First-principles data

An O atom (bonded to 3 In; 3.70 Å from the defect) at an O vacancy (charge 0; the missing O was bonded to 3 In; nearest metals In at 1.7 Å, In at 2.0 Å, In at 2.6 Å, Zn at 3.3 Å and In at 3.6 Å) in amorphous InGaZnO_x (In/Ga/Zn molar ratio 3/1/1) was studied in r²SCAN (remark: such values missed their lab check; a learned potential made the glass), where its quadrupole coupling C_Q of ¹⁷O equals 4.54 MHz and its field-gradient asymmetry η equals 0.64.